Formula, Symmetry, System, Method, Remark, Result
1T-silicon ditelluride, -, "bismuth substituting for tellurium (BiTe), sublattice concentration 1/36", rVV10, doubtful, density of states within about 0.4 eV of the Fermi level 0.520 states/eV per atom
Zn4Au5Ti, "P4/mmm, tetragonal", -, MACE-MPA-0 (machine-learned potential), -, volume 16.4 Å³ per atom
Sn2Pb3S2Se3, "R3m, rhombohedral", "bismuth substituting for sulfur (BiS) (next to 6 Pb), sublattice concentration 1/8", r²SCAN+SOC, doubtful, substitution energy 1.92 eV
Cu5Au6, "Immm, orthorhombic", "silver substituting for gold (AgAu) (next to 5 Au and 6 Cu), sublattice concentration 1/18", PET-OMat-S (machine-learned potential), -, substitution energy 0.19 eV
ordered Cd0.25Zn0.75O, "Pm, monoclinic", "silver substituting for cadmium (AgCd) (site 2 of 2), sublattice concentration 1/4", r²SCAN, -, lattice constant a 5.748 Å; lattice constant b 3.282 Å; lattice constant c 10.82 Å; mean distance from the doped site to its 4 nearest neighbours 2.211 Å; change in volume per atom -0.442 %
PbY3C, "Pm-3m, cubic", -, WC, -, volume 22.9 Å³ per atom
ZrSeTe, Cm, -, r²SCAN+rVV10, -, density of states within about 0.4 eV of the Fermi level 0.191 states/eV per atom
Mo8C3P, "P422, tetragonal", -, r²SCAN, -, density 9.344 g/cm³; mean distance to the nearest neighbour 2.309 Å; lattice constant a 5.382 Å; lattice constant c 5.120 Å; mean distance from P to its 10 nearest neighbours 2.466 Å; mean distance from C to its 10 nearest neighbours 2.381 Å
PdTi2ZrO, "I4/mcm, tetragonal", "neutral zirconium-on-palladium antisite (ZrPd), 30 atoms per supercell", GGA-PBEsol, -, density of states within about 0.4 eV of the Fermi level 0.851 states/eV per atom
Zr4HfC2N3, "I4mm, tetragonal", "tantalum substituting for zirconium (TaZr) (site 3 of 4), sublattice concentration 1/20", GGA-PBEsol, -, density of states within about 0.4 eV of the Fermi level 0.272 states/eV per atom
PdTiMg, "P4/nmm, tetragonal", "tantalum substituting for titanium (TaTi), sublattice concentration 1/8", GGA-PBEsol, -, substitution energy 0.36 eV
Pd8GdLa3Cd4, "R-3m, rhombohedral", -, GGA-PBEsol, -, formation energy -0.64 eV per atom
HfMoGe, Pnma, -, r²SCAN+SOC, doubtful: it includes the strain energy of another functional's geometry, formation energy -0.59 eV per atom
NaO2, Pa-3, "(001) surface, 10.9 Å film", r²SCAN, "doubtful: the cells may be in different spin or electronic states, so their differences needn't come from the stated change", surface energy -0.23 J/m²
AlNi2TaTiSi3, "Pmm2, orthorhombic", -, GGA-PBEsol, doubtful: the cell and its end members may not have kept one structure, energy of mixing from TiTaNi2Al4 and TiTaNi2Si4 in the Pmm2 structure -5.269 meV/atom
Al2Ga2Te5Se, "P1, triclinic", -, r²SCAN, -, electron effective mass 0.24 electron masses